Simulation summary

Crystal  Space group  Case  Method  Remark  Result
F⁻ formation from gas-phase BOF⁻ by neutral loss of BO  -  -  ωB97M-V//ωB97X-D3(BJ)  not checked against measurements; the ion is at best metastable  dissociation energy at 0 K 3.55 eV
diamond cubic elemental silicon  -  substitutional Au complexed with substitutional Te, overall spin moment 2 μB when the defect charge is +1, 1 μB when it is 0  DFT (r2SCAN)  the spin is unsure; the carrier changes its orbital on the way; a real capture probably passes through an excited state; from an extrapolated curve; such barriers missed their lab check, and real ones can be far lower  height of the crossing point above the initial-state minimum in the configuration coordinate diagram, electron capture at q = +1 0.26 eV; classical barrier for hole capture at charge state 0 (configuration-coordinate diagram) 0.05 eV
amorphous In-Ga-Zn oxide (In:Ga:Zn = 1:3:2)  -  In atom (neighbours O at 2.05, 2.10 and 2.20 Å; H at 1.79 and 1.99 Å; nearest metal Zn at 3.08 Å; 1.58 Å from the defect) at an O vacancy holding two H (charge 0; as two H on metals; the missing O was bonded to 2 In, 1 Ga and 1 Zn; nearest metals In at 1.6 Å, Ga at 1.8 Å, Zn at 2.7 Å, In at 3.3 Å and Ga at 3.8 Å)  DFT (r2SCAN)  such values missed their lab check, which had only other elements; a learned potential made the glass; the structure isn't a minimum in HSE06; includes a lasting rearrangement of the glass  C_Q(¹¹⁵In) -181 MHz; EFG tensor asymmetry 0.51
amorphous In-Ga-Zn-O (In:Ga:Zn = 4:1:1)  -  In atom (bonded to 5 O; to 6 O without the defect; 2.45 Å from the defect) at an O vacancy (charge +2; the missing O was bonded to 2 In and 2 Ga; nearest metals Ga at 2.2 Å, In at 2.3 Å, In at 2.5 Å, Ga at 2.8 Å and Zn at 3.3 Å)  DFT (r2SCAN)  such values missed their lab check, which had only other elements; a learned potential made the glass; includes a lasting rearrangement of the glass  C_Q(¹¹⁵In) 235 MHz; EFG tensor asymmetry 0.88
monoclinic zirconium(IV) oxide  -  Zr-site Ru, in the q = -2 charge state  DFT (r2SCAN)  such values missed their lab check, which had only other elements  Zr 3d binding energy shift relative to defect-free bulk in the initial-state approximation (single atom 3.0 Å from the defect centre) -0.39 eV; Zr 3d binding energy shift from the defect-free crystal in the initial-state approximation, for one atom 3.3 Å from the defect centre (lower value of 2 site types at this distance) -0.44 eV; initial-state chemical shift of the zirconium 3d binding energy, referenced to the perfect lattice, for the atom with the higher value of 2 distinct kinds lying 3.3 Å from the centre of the defect -0.34 eV; Zr 3d binding energy shift relative to defect-free bulk in the initial-state approximation (single atom 3.4 Å from the defect centre) -0.37 eV; Zr 3d binding energy shift relative to defect-free bulk in the initial-state approximation (single atom 3.6 Å from the defect centre) -0.43 eV; Zr 3d binding energy shift relative to defect-free bulk in the initial-state approximation (single atom 3.7 Å from the defect centre) -0.51 eV
5-layer stack of WS2 in AbA BcB CaC AbA CaC stacking  -  stacking listed bottom to top, anions in uppercase  HSE06 on r2SCAN+rVV10 geometries  not checked against measurements  average electrostatic potential at the atoms of layer 2 relative to those of layer 1 (layers numbered from the bottom) -41.7 mV; average electrostatic potential at the atoms of layer 3 relative to those of layer 2 (layers numbered from the bottom) -49.3 mV; average electrostatic potential at the atoms of layer 4 relative to those of layer 3 (layers numbered from the bottom) -49.2 mV; average electrostatic potential at the atoms of layer 5 relative to those of layer 4 (layers numbered from the bottom) 41.2 mV
crystalline silicon (Fd-3m) with 7.7×10²⁰ cm⁻³ of germanium impurities occupying 1.56% of the lattice sites  -  periodic neutral impurities, r2SCAN lattice of the undoped host, spin-orbit coupling neglected  HSE06 on r2SCAN geometries  not checked against measurements  ratio of free-carrier concentration in the host bands to dopant concentration 0.00; calculated E$_C$ − E$_V$ of the undoped host 1.142 eV; calculated gap between occupied and unoccupied bands of the doped supercell at the sampled k-points 1.135 eV
gaseous Mo(CO)4(N2)  -  name: tetracarbonyl(dinitrogen)molybdenum  B2GP-PLYP-D3(BJ)//ωB97X-D3(BJ)  -  ionization energy without geometry relaxation 8.40 eV
amorphous In-Ga-Zn-O (In:Ga:Zn = 10:1:1)  -  Zn atom (bonded to 4 O; 3.66 Å from the defect) at interstitial H (charge +1; as a hydroxyl; nearest metals Zn at 2.2 Å, In at 2.5 Å, In at 2.6 Å, In at 2.7 Å and In at 2.9 Å)  HSE06 on r2SCAN geometries  such values missed their lab check; a learned potential made the glass  ⁶⁷Zn quadrupolar coupling constant C_Q -22.3 MHz
amorphous-phase InGaZnO$_4$  -  O atom (bonded to 2 In, 1 Ga and 1 Zn; 3.69 Å from the defect) at an O vacancy holding one H (charge +1; as H on metal; the missing O was bonded to 2 In and 1 Ga; nearest metals Ga at 1.8 Å, In at 2.2 Å, In at 3.0 Å, Ga at 3.7 Å and Ga at 3.7 Å)  LAK on r2SCAN geometries  such values missed their lab check; a learned potential made the glass  ¹⁷O quadrupolar coupling constant C_Q 2.85 MHz
amorphous Si$_3$N$_4$ with surface densities of 4.3 NH$_2$ and 4.3 NH per nm²  -  bis(2,4-dimethylpentadienyl)ruthenium adsorbed on a full inhibitor layer of acetylacetone (enol) (bound by Hacac + NH2* → C5H7O2* + NH3; 3.4 per nm²), lateral cell area 1.16 nm², under 10 Pa of gas  transition-state theory on r2SCAN+rVV10  not checked against measurements; one patch of a glass that a learned potential made; the slab has a lower form; with estimated vibrations  base-10 logarithm of the equilibrium fractional coverage of the intact adsorbate at 250 °C, without reactions -9.3
one added water molecule (whole or as two hydroxyls) in amorphous In-Zn oxide (In:Zn = 5:1)  -  at a site beside a void where it rests at charge 0 as two hydroxyls, with O bonded to In at 2.17 Å, In at 2.30 Å, In at 2.34 Å, and O bonded to In at 2.17 Å, In at 2.32 Å, In at 2.58 Å, Fermi level at the conduction band minimum, against water vapour  DD-PBE0  a learned potential made the glass; not checked against measurements, and a related check on crystals missed; without dispersion; one site in one model  charged-state formation energy (q = 0) -0.95 eV
gaseous ZrF4(AsH3)⁻  -  doublet, anion of: (arsine)tetrafluorozirconium  ωB97X-D3(BJ)  -  stockholder (Hirshfeld) charge on Zr 0.53 e; charge on each fluorine atom by Hirshfeld partitioning -0.35 e; Hirshfeld charge on the arsine ligand -0.13 e; Hirshfeld spin population on the Zr atom 0.52; Hirshfeld atomic spin population of each F 0.01; Hirshfeld spin population on the arsine ligand 0.41
monoclinic hafnium(IV) oxide  #14  Hf-site Ti complexed with H in an interstitial position, in the q = +1 charge state  DFT (r2SCAN)  such values missed their lab check  O 1s binding energy shift relative to defect-free bulk in the initial-state approximation (single atom 5.2 Å from the defect centre) 0.36 eV
LuAg4  I4/m  r2SCAN structure  HSE06 + Boltzmann transport with a constant mean free path  the same calculation in r2SCAN missed its lab check; a component's sign depends on the scattering that is assumed  ordinary R$_H$ (B ∥ a, B → 0, 295 K) 3.10 ×10⁻¹⁰ m³/C; low-field ordinary Hall coefficient R$_H$ at 295 K for B ∥ c 0.137 ×10⁻¹⁰ m³/C; direction-averaged ordinary low-field Hall coefficient R$_H$ at 295 K (negative for electrons) 2.11 ×10⁻¹⁰ m³/C
(Al, H) co-doped rutile TiO$_2$ (1 Ti-site Al and 1 interstitial H in 8 f.u.)  -  most stable configuration found, (110)-oriented film coherently strained on RuO$_2$, P1 symmetry, axes of the ideal rutile cell with a ≤ b, monodomain, 0 K, fixed strain  DFT-PBEsol  the same calculation in r2SCAN+rVV10 missed its lab check; seems to include a switch that may be irreversible; the cell is polar, so this may be a frozen ferroelectric's response; undoped rutile TiO2 comes out much too soft  out-of-plane dielectric constant between fields of ±1 MV/cm 156; induced out-of-plane polarisation at a field of 1 MV/cm, in the stiffer sense 9.85 μC cm⁻²; out-of-plane W$_{st}$ at 1 MV/cm (stiffer field polarity) 4.72 J/cm³
wet-etch step in which aqueous F⁻ breaks the Ge-Si bond of the SiGe cluster model GeH(SiH$_3$)(OH)-SiH$_3$  -  3 extra explicit H2O, [etchant] = 1 M, direct route, no adduct  LC-ωPBE-D3(BJ)/SMD//B3LYP-D4  this method missed its lab check  free energy of the pre-reaction complex with respect to the isolated reactants at 25 °C 27.5 kJ mol⁻¹; Gibbs energy with respect to the infinitely separated reactants of the intermediate with the bond cleaved and a new group attached to the centre at 25 °C 149.4 kJ mol⁻¹; ΔG(separated reactants → TS2) at 25 °C (H transfer) 152.7 kJ mol⁻¹; ΔG of the product complex vs. separated reactants (25 °C) 40.1 kJ mol⁻¹
oxygen vacancy with incorporated hydrogen near the interface between amorphous Al$_2$O$_3$ and the amorphous InGaZnO$_4$ beneath it  -  distance from interface 1 into the amorphous InGaZnO$_4$: 1.5 Å  DFT (r2SCAN)  one site in one model; the passivant doesn't stay bonded at the defect; this method missed its lab check  O-H bond length, charge state +3 0.994 Å; harmonic O–H stretching wavenumber in charge state +3 3109 1/cm; anharmonic O-H stretch vibration wavenumber, q = +3 2711 1/cm; harmonic ν(O-D) at q = +3 2264 1/cm; anharmonic O–D stretching-mode wavenumber (q = +3) 2059 1/cm
gas-phase dissociation PH(iPr)⁺ (rearranged) → P(iPr)⁺ (rearranged) + H  -  -  ωB97M-V//ωB97X-D3(BJ)  not checked against measurements  dissociation energy at 0 K 3.43 eV
reaction Ta(N(CH3)2)2N* → Ta(N(CH3)2)N* + N(CH3)2* on N-terminated ε-TaN(10-11)  -  -  harmonic transition-state theory on optB88-vdW//rev-vdW-DF2  the same calculation in rev-vdW-DF2 missed its lab check on barriers  log10 k$_f$(200 °C) in s⁻¹ 2.8; log10 k$_f$(300 °C) in s⁻¹ 4.6; log10 k$_f$(400 °C) in s⁻¹ 5.9; log10 of the backward rate constant in site⁻¹ s⁻¹ at 300 °C and unit coverages 7.4
the gas-phase dissociative electron attachment e⁻ + nOctSH → CH3CH2CH2CH2CH2CH2CH2CHSH + H⁻  -  parent molecule: 1-octanethiol  PBE0-D3(BJ)//ωB97X-D3(BJ)  not checked against measurements  thermochemical threshold at 0 K 3.21 eV
amorphous In-Ga-Zn oxide (In:Ga:Zn = 2:2:1)  -  O atom (bonded to 3 In and 1 Zn at 2.01 to 2.26 Å), defect-free, quenched sample 1  r2SCAN with semicore states  such values missed their lab check; a learned potential made the glass  ¹⁷O quadrupolar coupling constant C_Q -1.42 MHz
W(110) (clean surface)  -  ordered monolayer of the phosphonic acid C8H19O3P (R-PO(OH)2 → RPO3* + H2, R = octyl), 4.04 molecules per square nanometre, with 2 in the computational cell  optB88-vdW on rev-vdW-DF2 geometries  this kind of calculation missed its lab check; such changes were mostly too negative; noisy by about 0.05 eV  work function difference (coated minus uncoated) -1.61 eV
aqueous half-reaction [CoCl(H2O)5]²⁺ + e⁻ ⇌ [CoCl(H2O)5]⁺  -  -  r2SCAN-D4/SMD//B3LYP-D4 with 12 explicit outer waters  the method's mean absolute error on like measurements is 0.30 V  standard potential E° vs. SHE 1.15 V
CH$_4$* dissociation to CH$_3$* and H* on NiSi(010) with mixed Ni/Si termination (indexed with b < a < c)  -  -  rev-vdW-DF2  -  C–H distance in the transition state, breaking bond 1.77 Å; absolute value of the transition-state imaginary frequency, frozen slab 526 1/cm; net charge on the adsorbate at the saddle point (Bader partitioning) -0.21 e; ZPE correction to the forward barrier -0.11 eV
gas-phase dissociative ionization e⁻ + ZnMe2(PH3) → ZnMe(PH3) + CH3⁺ + 2 e⁻  -  -  PBE0-D3(BJ)//ωB97X-D3(BJ)  not checked against measurements  thermochemical threshold at 0 K 13.00 eV
amorphous Al2O3 with 7.2 OH per nm²  -  reaction O-[C2H5]* + MoCl5 → O-MoCl4* + [C2H5]Cl at a full inhibitor layer of iodoethane (bound by EtI + H* → C2H5* + HI; 4.5 per nm²), 1.11 nm² cell, gas at 10 Pa  transition-state theory on rev-vdW-DF2//r2SCAN+rVV10  not checked against measurements; from a constrained structure, not a true saddle; one patch of a glass that a learned potential made; the slab has a lower form; with estimated vibrations  log10 of the rate constant from the adsorbed state in s⁻¹ at 400 °C -8.3
dimolybdenum nitride  #141  -  PBEsol + non-self-consistent spin-orbit coupling on rescaled r2SCAN geometries  -  Fermi-level density of states D(E$_F$) of the bulk crystal 0.723 states/(eV atom)
bare (100)-oriented germanium surface with asymmetric dimers in a primitive (2×2) pattern  -  C atom (in CH3; bonded to 3 H, and to Ge of the surface) of reacted InMe3 (split into C2H6In (on Ge) and CH3 (on Ge)), θ = 0.78 nm⁻²  PBEsol ΔSCF on r2SCAN+rVV10 geometries  not checked against measurements; other products may be lower  C 1s core-level shift relative to C bonded to 3 H and In in gas-phase InMe3 -0.87 eV
neutral S atom interacting with a neutral Ar atom in vacuum  -  lowest-lying state found, classical elastic scattering, repulsive part of the interaction, vs. relative kinetic energy  scalar-relativistic CCSD(T)  not checked against measurements  σ$_{MT}$(E = 100 eV) 3.36 Å²; σ$_{MT}$(E = 300 eV) 1.93 Å²; σ$_{MT}$(E = 1000 eV) 0.827 Å²
amorphous In-Ga oxide (In:Ga = 1:5)  -  In atom (neighbours O at 2.09, 2.10, 2.11, 2.18 and 2.24 Å; nearest metal Ga at 3.19 Å; 4.28 Å from the defect) at an O vacancy (charge +1; the missing O was bonded to 1 In and 3 Ga; nearest metals Ga at 1.9 Å, Ga at 2.2 Å, Ga at 2.3 Å, In at 2.5 Å and Ga at 3.4 Å)  DFT (r2SCAN)  a learned potential made the glass; this form is never the stable one in HSE06  s-like net spin within the atom's PAW radius 0.004 electrons; p-orbital spin population in the atom's PAW sphere 0.002 electrons; n$_d$↑ − n$_d$↓ in the atom's PAW sphere 0.000 electrons
B1-phase AlN with Zr occupying 6.25% of the cation sites and 2.08% of the cation sites vacant for charge compensation  -  zero stress, one Al$_{44}$Zr$_3$N$_{48}$ special quasirandom structure (SQS)  DFT (LDA)  not checked against measurements  lattice parameter a 4.061 Å